Computed values

Task: estimate the DFT-r2SCAN result for InGaZnO4 (R3m) with Hf on 11.1% of the In sites (1.4×10²¹ cm⁻³) (crystal with Ga and Zn in separate layers, periodic array of neutral dopants, at the undoped r2SCAN lattice, site symmetry m, no spin-orbit coupling) (remark: the same calculation in HSE06 missed its lab check; another form is close in energy, and other methods may prefer it).
Answer: Fermi level relative to the valence band maximum 3.072 eV, absorption-edge blueshift 1.336 eV, m*$_{e}$,opt 0.481 m₀ and plasma energy E$_{p}$ without background dielectric screening 1.98 eV

Q: What does DFT-r2SCAN give for CoSi2 [Fm-3m] (fluorite-type structure, under a constant hydrostatic pressure of 4 GPa, in tension along [111], other stresses relaxed, stress and strain counted from the hydrostatic state)?
A: The true stress at 1% tensile strain is 2.62 GPa, the true stress at 2.5% tensile strain is 6.29 GPa, the true stress at 5% tensile strain is 11.2 GPa, the true stress at 7.5% tensile strain is 14.0 GPa and the true stress at 8.8% tensile strain is 14.6 GPa.

Q: What does RPBE ΔSCF on r2SCAN+rVV10 geometries give for a C atom (bonded to H, 2 C and Hf; one of 9 alike) of intact adsorbed HfCp2Cl2 on pristine Ru(0001) (surface coverage 0.99 nm⁻²) (remark: not checked against measurements; at best metastable, as a reacted form is lower)?
A: The core-level C 1s binding-energy shift (relative to C bonded to H, 2 C and Hf in gaseous HfCp2Cl2, after adding the adsorbate-free surface's work function) is -0.83 eV.

Q: What does r2SCAN on HSE06 geometries give for phosphorus on the gallium site in GaAs (charge +1, spin 1/2, about C3v symmetry, nucleus: Ga with 4 As at 2.45 to 2.46 Å, 6.16 Å from the atom with the most spin, mean of 6 alike)?
A: The atomic spin population (Voronoi partitioning) is 0.008 electrons.